Formula & Symmetry & Functional & Remark & Energy of mixing from CoTeBr and RhTeBr in the R3m structure [meV/atom] \\
\hline
CoRhTe2Br2 & Pm, No. 6 & DFT-HSE06 & doubtful: it includes the strain energy of another functional's geometry & 4.185 \\